zinc-blende GaP, vanadium incorporated on the Ga sublattice, global-minimum configuration found for each charge state by DFT-r2SCAN (remark: not checked against measurements) -> triply degenerate eigenvalue of the elastic dipole tensor (q = 0, > 0 for dilatation of the crystal) 1.0 eV
Ta (Im-3m, #229), substitutional Hf by DFT-r2SCAN (remark: the same calculation in PBEsol missed its lab check) -> isotropic elastic dipole (positive for lattice expansion) 4.3 eV
zinc-blende InP, Hf incorporated on the In sublattice, global-minimum configuration found for each charge state by DFT-r2SCAN -> elastic dipole P at charge +1, Fermi level at the valence band maximum, with P_ij = P δ_ij (positive for expansion of the host) 0.9 eV
rock-salt CTi (Fm-3m, #225), Y incorporated on the Ti sublattice by DFT-r2SCAN (remark: not checked against measurements) -> isotropic elastic dipole (positive for lattice expansion) 17.8 eV